- ZrWTeO8 (P2): DFT (r2SCAN) atomic volume 12.9 Å3/atom
- Pr7AuV4O16(AsO4)4 (I-42m): DFT (r2SCAN) atomic volume 14.3 Å3/atom
- ZnAl$_4$As$_4$Se (R3m): hybrid DFT (HSE06) computed E$_{gap}$ 2.14 eV
- Nd$_2$Ni$_2$In (I4$_1$/amd): DFT (r2SCAN) atomic volume 22.0 Å3/atom
- NiAs-type magnesium selenide (P6$_3$/mmc), (10$\bar{1}$2) surface plane: DFT (r2SCAN) γ$_{surf}$ 0.63 J/m²
- La6AgSb5 (C2/m): DFT (r2SCAN) G 26 GPa, elastic modulus 66 GPa
- orthorhombic perovskite CaCrO$_3$: r2SCAN+U formation energy -2.64 eV/atom
- Sr$_{16}$Ta$_7$MoO$_{24}$N$_7$F (Pm): DFT (r2SCAN) formation energy -2.76 eV/atom
- In25Se24 (P-31m): r2SCAN+rVV10 bulk modulus B$_0$ 16 GPa
- Er$_2$MgNi$_2$ (R$\bar{3}$): DFT (r2SCAN) bulk modulus B$_0$ 72 GPa
- Co$_3$AlSi$_5$ (C2/c): DFT (r2SCAN) magnetic moment 0.00 μ_B/atom
- LaTiS$_3$ (Pnma): DFT (r2SCAN) maximum local magnetic moment 0.68 μ_B, magnetization 0.00 T, ferromagnetic stabilization energy relative to the lowest competing magnetic order -13 meV per magnetic atom
- ZrNb$_2$O$_7$ (C2/c): DFT (r2SCAN) magnetic moment 0.00 μ_B/atom
- Ba$_5$Ti$_3$O$_{10}$(O$_2$) (P4/nmm): r2SCAN+rVV10 atomic volume 14.5 Å3/atom
- Ta$_5$S$_2$ (I4/mmm): optB88-vdW computed E$_{gap}$ 0.00 eV
- KNiO$_2$ (C2/m): r2SCAN+U atomic volume 17.2 Å3/atom
- Mg$_2$Cd$_5$Zn$_2$S$_9$ (C2), (42$\bar{3}$) surface plane: r2SCAN+rVV10 γ$_{surf}$ 0.65 J/m²
- Cs$_2$TlBiTe$_3$ (P2$_1$3): r2SCAN+rVV10 mass density 5.74 g/cc, atomisation energy per atom 2.75 eV/atom
- dicopper sulfide (P$\bar{3}$1c), (11$\bar{2}$0) surface plane: DFT (r2SCAN) (remark: perhaps lowered by a distortion) γ$_{surf}$ 0.08 J/m²
- Li$_4$Cd$_2$Sn$_2$SeS$_7$ (P1): r2SCAN+rVV10 magnetic moment 0.00 μ_B/atom
- ScReC$_2$ (P6$_3$/mmc), (10$\bar{1}$2) surface plane: DFT (r2SCAN) WF 4.56 eV
- Be2GeSiN4 (I-42m): DFT (r2SCAN) formation energy -1.06 eV/atom
- Mn$_2$Rh$_3$Bi (P$\bar{3}$m1): DFT (r2SCAN) bulk modulus B$_0$ 163 GPa
- LaNi2Si2 (I4/mmm), interstitial He: DFT (r2SCAN) Δμ$_{tot}$ of the cell upon incorporation of a single He atom 0.00 μ_B